First-principles data

* monoclinic Y₆Ge₂BiTe₃ (C2/m, no. 12), neutral bismuth-on-tellurium antisite defect (site 1 of 2), 36-atom cell, μi = μi(pure element): r²SCAN E_f 1.17 eV
* triclinic La₆PtSe₃S₂ (P1̄, no. 2), neutral platinum-on-lanthanum antisite defect (next to 2 Pt, 1 S and 3 Se), 36-atom cell, μi = μi(pure element): r²SCAN E_f 2.33 eV